r2SCAN+D3(BJ)-ATM gives a neutral B interstitial in ScPtZn [Cmcm] (36-atom cell) a DOS near E_F (about ±0.4 eV) of 0.461 states/eV per atom. r²SCAN predicts that Au2Si [Fm-3m, no. 225] has a DOS near E_F (about ±0.4 eV) of 0.354 states/eV per atom. optB88-vdW gives La substituting for Y in YAl6 [P4/nbm] (1 in 4) a DOS near E_F (about ±0.4 eV) of 0.281 states/eV per atom. GGA-PBEsol gives tantalum incorporated on the titanium sublattice (site 1 of 2) in Ti3Rh [Cmcm, no. 63] (substituted fraction x = 1/24) a DOS near E_F (about ±0.4 eV) of 1.027 states/eV per atom.